Computed values

crystal, space group, case, method, remark, result
an isolated pair of neutral Rb and In atoms, -, "lowest electronic state found, spin-unrestricted", scalar-relativistic CCSD(T), unlike r2SCAN's, net number of unpaired spins (0.5 Å apart) 2
"a-Si₃N₄ (F: 4.3 nm⁻², NH: 4.3 nm⁻²)", -, "reaction Mo(CO)6 → Mo(CO)5* + CO, lateral cell area 1.16 nm², under 10 Pa of gas", transition-state theory on rev-vdW-DF2//r2SCAN+rVV10, this method missed its lab check on sticking probabilities; its edge-sharing tetrahedra may be unusually reactive; one patch of a glass that a learned potential made; the slab has a lower form, "log10 of the net rate per site in s⁻¹, ignoring competing reactions (150 °C) -11.2; log10 of the net rate per site in s⁻¹, ignoring competing reactions (250 °C) -9.1; log10 of the net rate per site in s⁻¹, ignoring competing reactions (350 °C) -7.6; log10 of the net rate per site in s⁻¹, ignoring competing reactions (450 °C) -6.4"
amorphous oxide with a metal composition of In:Ga:Zn = 4:2:3, -, "H atom (of a hydroxyl; nearest O at 0.971 and 2.55 Å; its O has In at 2.22 Å (which has 6 O), In at 2.29 Å (6 O), In at 2.36 Å (7 O)) at interstitial H (charge +1; as a hydroxyl; nearest metals In at 2.7 Å, Ga at 2.7 Å, In at 2.8 Å, In at 2.8 Å and Ga at 3.2 Å)", HSE06 on r2SCAN geometries, "such values missed their lab check, which had only other elements; a learned potential made the glass", quadrupole coupling C_Q of ²H 0.288 MHz; field-gradient asymmetry η 0.03
cubic elemental tantalum (Ta), Im3̄m, "randomly placed interstitial B atoms, 3.0 defects per 100 lattice sites", r2SCAN on PBEsol geometries, -, density of states at the Fermi level 1.1 states/(eV atom)
the gas-phase dissociation BH2(OtBu)⁺ → BH2 + OtBu⁺ (rearranged), -, -, ωB97M-V//ωB97X-D3(BJ), not checked against measurements, dissociation energy at 0 K 2.15 eV
"InGaZnO₄ (amorphous, low density, 4.75 g/cm³)", -, "Ga atom (bonded to 4 O at 1.80 to 1.87 Å), quenched sample no. 1, free of defects", r2SCAN, "such values missed their lab check; a learned potential made the glass; the sign means little, as η is near 1", quadrupole coupling C_Q of ⁷¹Ga -12.1 MHz; field-gradient asymmetry η 1
amorphous indium gallium oxide with an atomic In:Ga ratio of 1:5, -, "O atom (bonded to 1 In and 2 Ga at 1.81 to 2.07 Å), quenched sample no. 2, free of defects", r2SCAN with semicore states, such values missed their lab check; a learned potential made the glass, quadrupole coupling C_Q of ¹⁷O 5.30 MHz
cyclo[C(CH₂CH₃)(SiI)CHCHCHCH]* ⟶ cyclo[C(CH₂CH₃)(Si)CHCHCHCH]* + I* on NiSi₂(111) with Si termination, -, -, rev-vdW-DF2, -, Si-I distance in the transition state (breaking bond) 3.06 Å; magnitude of the transition state's imaginary frequency (rigid slab) 49 cm-1; net Bader charge on the adsorbate in the transition state -1.11 e; zero-point correction to the forward barrier -0.01 eV